Mn2OICl in I4mm was studied in DFT-r2SCAN, where its formation energy from the elements equals -1.40 eV per atom.